Computed values

compound & case & theory & remark & non-dissociative adsorption energy (negative if bound) [eV] \\
\hline
hydroxylated monoclinic HfO$_{2}$($\bar{1}$11) surface with 2.3 terminal and 2.3 bridging OH groups per nm² & MoCl5 adsorbed on a full inhibitor layer of aniline (bound by aniline + OH* → C6H6N* + H2O; 4.6 per nm²), 1.31 nm² cell & rev-vdW-DF2//r2SCAN+rVV10 & not checked against measurements & -0.55 \\
pristine Cu(111) & tricarbonyl(trimethylenemethane)ruthenium adsorbed on a full inhibitor layer of butyltrihydroxysilane (bound by Si(nBu)(OH)3 → SiC4H11O3* + ½ H2; 5.4 per nm²), less one molecule per cell,, 1.48 nm² cell & optB88-vdW//r2SCAN+rVV10 & not checked against measurements; the reference layer relaxed to a lower form & -0.53 \\